First-principles data

TiNbSe₃Te (P3m1, no. 156) (biaxial ε∥ = -0.75%, (0001) plane) was studied in rev-vdW-DF2, where its cell volume per atom equals 22 Å³/atom. Within DFT-PBE, MgZnO2 (Pmn21) (-3% uniaxial strain along [010], other dimensions held) is found to have a ⟨dNN⟩ of 1.969 Å, a min. O–1NN distance of 1.964 Å and a maximum first-shell O–neighbour separation r_max of 2.003 Å. Within DFT-PBEsol, Ge5SSe4 (R-3m) is found to have a unit-cell parameter a of 3.902 Å, a c-axis lattice parameter of 47.76 Å, a crystallographic density Dx of 5.624 g/cm3 and a ⟨dNN⟩ of 2.751 Å. YFe₂Si₂ (I4/mmm, no. 139) (using the Fe₂ZrSi₂ cell parameters) was studied in DFT-PBE, where its electronic density of states near the Fermi level (within about 0.2 eV) equals 0.960 states/eV per atom. Within PET-OMat-S (machine-learned potential), Cu₅Co₃Ru₂ (P6̄m2, no. 187) is found to have a cell volume per atom of 12 Å³/atom. Ge₄STe₃ (Pm, no. 6) (biaxial ε∥ = +2.25%, (001) plane) was studied in rev-vdW-DF2, where its strain energy per atom equals 7.881 meV per atom and its mean biaxial stress (tension positive) equals 1.980 GPa. Within DFT-r2SCAN, TlCu7O4 (P2/m) (remark: doubtful) is found to have a hole conductivity effective mass (directional harmonic mean) of 1.314 m_0. Ge₇Si (Pmm2, no. 25) (biaxial ε∥ = -3%, (100) plane) was studied in DFT-PBEsol, where its cell volume per atom equals 22 Å³/atom. Within DFT-r2SCAN, CrWGe₂Si₂ (Amm2, no. 38) (biaxial ε∥ = -1%, (100) plane) is found to have a strain energy per atom of 4.288 meV per atom and a mean biaxial stress (tension positive) of -5.214 GPa. Within DFT-PBEsol, TiHfS₂Se₂ (C2, no. 5) (using the HfSnS₂Se₂ cell parameters) is found to have a ⟨dNN⟩ of 2.324 Å and a mean bond length between the Ti site and its 4 nearest neighbours of 2.325 Å. Within DFT-PBEsol, SrLi₄Se₂I₂ (P4/mmm, no. 123) is found to have a cell volume per atom of 27 Å³/atom. In experiments on AlTi (P4/mmm), the formation enthalpy is -75 kJ/mol. B2 AlTi (Pm3̄m, no. 221) was studied in DFT-PBE, where its ΔEf equals -0.3 eV per atom. Within DFT-HSE06, SnSiC₂ (P4̄m2, no. 115) (-0.8% uniaxial deformation along [100]) is found to have a calculated VBM–CBM gap of 1.9 eV. Rb₂GeSnIBr₅ (Pmmm, no. 47) was studied in PET-OMat-S (machine-learned potential), where its minimum optical phonon frequency ω_min at the Γ point (imaginary modes negative) equals -119.9 cm^-1. Within PET-OMAD-S (machine-learned potential), NbTaSe₈ (P422, no. 89) (biaxial ε∥ = -2.25%, (001) plane) is found to have a strain energy per atom of 9.675 meV per atom and a mean biaxial stress (tension positive) of -3.322 GPa. Pb2TeS5 (C2/c) was studied in MACE-MPA-0 (machine-learned potential), where its minimum optical phonon frequency ω_min at the Γ point (imaginary modes negative) equals -246.8 cm^-1. Within r2SCAN+rVV10, SnCdGe₂O₇ (C2, no. 5) ((001) plane strained biaxially by -2.4%, remaining dimensions unchanged) is found to have a calculated Eg^dir of 3.116 eV. Within DFT-r2SCAN, BiK₃Cl₆ (Fm3̄m, no. 225) is found to have a hole conductivity effective mass (directional harmonic mean) of 1.638 m_0. Within rev-vdW-DF2, Mn2PCl (P4mm) (on the lattice of Mn2AsCl) is found to have a ⟨dNN⟩ of 2.367 Å and a mean bond length between the P site and its 4 nearest neighbours of 2.346 Å. Within DFT-PBE, Pb3CdSe4 (R-3m) is found to have a cell volume per atom of 28 Å³/atom. CuCo₂ (I4/mmm, no. 139) was studied in DFT-PBE, where its electronic density of states near the Fermi level (within about 0.2 eV) equals 0.946 states/eV per atom, its average vF equals 3.414 10⁵ m/s, its spin polarization around the Fermi energy equals -67.49 % and its maximum local spin moment equals 1.588 Bohr magnetons. Within RPBE, NbSrO₃ (Imma, no. 74) (P = 5 GPa) (remark: doubtful: it includes the strain energy of another functional's geometry) is found to have an enthalpy relative to the Pm3̄m phase of -3.00 meV per atom. Sn₂Si₃Ge₅ (R3m, no. 160) (-1.5% uniaxial deformation along [11̄00]) was studied in SevenNet-l3i5 (machine-learned potential), where its cell volume per atom equals 25 Å³/atom. In4GaAl2P7 (R3m) (-3% uniaxial strain along [11-20]) was studied in DFT-PBE, where its me* equals 0.10 m_0.